Simulation summary

When the aqueous equilibrium [In(C2O4)2(H2O)2]⁻ + C2O4²⁻ ⇌ [In(C2O4)3]³⁻ + 2 H2O (ligand, in any protonation state: oxalate) is calculated with ωB97M-V/C-PCM//B3LYP-D4 with no outer waters (remark: the same calculation in ωB97M-V/SMD missed its lab check), the common logarithm of the equilibrium binding constant at 25 °C is 20.5.

We ran ωB97M-V/SMD//B3LYP-D4 with 12 explicit outer waters plus a DLPNO-CCSD(T) correction found without them on the formation of [Zn(HO2)(H2O)5]⁺ from [Zn(H2O)6]²⁺ and HO2⁻ with release of H2O in aqueous solution (ligand, in any protonation state: peroxide) (remark: the same calculation in ωB97M-V/SMD missed its lab check; the method's mean absolute error on like measurements is 2.3 log units) and found that its common logarithm of the equilibrium binding constant at 25 °C is 5.2.

We ran ωB97M-V/SMD//B3LYP-D4 with no outer waters on [Hg(NH3)2(H2O)3]^2+ + NH3 <=> [Hg(NH3)3(H2O)2]^2+ + H2O (aqueous) (remark: this method missed its lab check; the method's mean absolute error on like measurements is 8.1 log units) and found that its common logarithm of the equilibrium binding constant at 25 °C is 3.4 and its standard molar Gibbs energy of reaction at 25 °C is -19.2 kJ mol⁻¹.

When the complexation equilibrium [MoCl(H2O)5]²⁺ + Cl⁻ ⇌ [MoCl2(H2O)4]⁺ + H2O in water is calculated with ωB97M-V/SMD//B3LYP-D4 with 12 explicit outer waters (remark: this method missed its lab check; the method's mean absolute error on like measurements is 1.8 log units), the common logarithm of the equilibrium binding constant at 25 °C is 0.4 and the standard molar Gibbs energy of reaction at 25 °C is -2.0 kJ mol⁻¹.

We ran PBE0-D3(BJ)/SMD//B3LYP-D4 with no outer waters on the aqueous equilibrium [Ga(H2O)6]³⁺ + C10H12N2O8⁴⁻ ⇌ [Ga(C10H12N2O8)]⁻ + 6 H2O (ligand, in any protonation state: ethylenediaminetetraacetate) (remark: the same calculation in ωB97M-V/SMD missed its lab check; the method's mean absolute error on like measurements is 8.8 log units) and found that its common logarithm of the equilibrium binding constant at 25 °C is 72.1.

When the aqueous equilibrium [Sn(H2O)5]²⁺ + C2H3N3 ⇌ [Sn(C2H3N3)(H2O)3]²⁺ + 2 H2O (ligand, in any protonation state: 1,2,4-triazole) is calculated with PBE0-D3(BJ)/SMD//B3LYP-D4 with 12 explicit outer waters (remark: the same calculation in ωB97M-V/SMD missed its lab check; the method's mean absolute error on like measurements is 2.2 log units), the common logarithm of the equilibrium binding constant at 25 °C is -0.1.

When the formation of [Co(NO3)(H2O)5]⁺ from [Co(H2O)6]²⁺ and NO3⁻ with release of H2O in aqueous solution (ligand, in any protonation state: nitrate) is calculated with LC-ωPBE-D3(BJ)/SMD//B3LYP-D4 with no outer waters (remark: the same calculation in ωB97M-V/SMD missed its lab check; the method's mean absolute error on like measurements is 8.8 log units), the common logarithm of the equilibrium binding constant at 25 °C is 1.5.

When the formation of [Ni(CHN4)(H2O)5]⁺ from [Ni(H2O)6]²⁺ and CHN4⁻ with release of H2O in aqueous solution (ligand, in any protonation state: tetrazolate) is calculated with r2SCAN-D4/SMD//B3LYP-D4 with 12 explicit outer waters (remark: the same calculation in ωB97M-V/SMD missed its lab check; the method's mean absolute error on like measurements is 1.9 log units), the common logarithm of the equilibrium binding constant at 25 °C is 3.9.

We ran PBE0-D3(BJ)/SMD//B3LYP-D4 with 12 explicit outer waters on the aqueous-phase ligand exchange equilibrium [Au(H2O)4]³⁺ + C2H7NO ⇄ [Au(C2H7NO)(H2O)3]³⁺ + H2O (ligand, in any protonation state: ethanolamine) (remark: the same calculation in ωB97M-V/SMD missed its lab check; the method's mean absolute error on like measurements is 2.2 log units) and found that its common logarithm of the equilibrium binding constant at 25 °C is 14.3.

When the aqueous-phase ligand exchange equilibrium [Ru(C3H4N2)(H2O)5]³⁺ + C3H4N2 ⇄ [Ru(C3H4N2)2(H2O)4]³⁺ + H2O (ligand, in any protonation state: imidazole) is calculated with r2SCAN-D4/SMD//B3LYP-D4 with no outer waters (remark: the same calculation in ωB97M-V/SMD missed its lab check; the method's mean absolute error on like measurements is 8.8 log units), the common logarithm of the equilibrium binding constant at 25 °C is 11.9.

We ran PBE0-D3(BJ)/SMD//B3LYP-D4 with no outer waters on the displacement of 3 H2O from [Ca(H2O)9]²⁺(aq) by C2O4²⁻(aq) to form [Ca(C2O4)(H2O)6](aq) (ligand, in any protonation state: oxalate) (remark: the same calculation in ωB97M-V/SMD missed its lab check; the method's mean absolute error on like measurements is 8.8 log units) and found that its common logarithm of the equilibrium binding constant at 25 °C is 12.4.